Computed values

hydroxyl-terminated wurtzite ZnO(0001) with bridging OH at a surface density of 5.6 nm⁻², surface Zn atom (bonded to 4 O; 1.2 Å below the adsorbate-free surface's top heavy atom; one of 3 alike) beside the adsorbed product of the step O-H* + InMe2(dmp) → O-InMe(dmp)* + CH4 (dmp = 3-dimethylaminopropyl), surface concentration Γ = 0.92 nm⁻²; r²SCAN ΔSCF on r²SCAN+rVV10 geometries (remark: its lab check passed, but had no case like this; the slab has an unscreened polarization field; the slab's own field lowers the top's lines by roughly 0.2 eV against the substrate's; its calibration, in a metal, may not carry over; the product may have lower forms); core-level Zn 2p3/2 binding energy (from the vacuum level of the adsorbate-free surface, calibrated to one measured line): 1024.66 eV